First-principles data

r2SCAN gives Ta6AlSb (Pm-3) a calculated band gap of 0.00 eV.